Calculated properties

r2SCAN+rVV10 gives hexagonal Mn$_{3}$Ge (+2.4% (0001) biaxial strain) a density of states within about 0.2 eV of the Fermi level of 0.747 states/eV per atom, a spin polarisation near the Fermi level of -41.38 % and a largest spin moment on one atom of 3.647 μB. Measurements on unstrained Mn3Ge (hexagonal, P63/mmc) find an ordered moment of 2 μB (for Mn, neutron diffraction). r2SCAN+rVV10 predicts that tetragonal SrAlPd$_{2}$Ga in I$\bar{4}$m2 has a density of states within about 0.2 eV of the Fermi level of 0.470 states/eV per atom. DFT-PBEsol predicts that tetragonal AuCu$_{2}$In in P4/mmm (in the AuAg$_{2}$In lattice) has a density of states within about 0.2 eV of the Fermi level of 0.316 states/eV per atom and a mean Fermi velocity of 10.77 10⁵ m/s. r2SCAN+rVV10 gives tetragonal Fe$_{4}$PdPt$_{3}$ in I4/mmm a density of states within about 0.2 eV of the Fermi level of 0.584 states/eV per atom, a spin polarisation near the Fermi level of -57.73 % and a largest spin moment on one atom of 3.274 μB.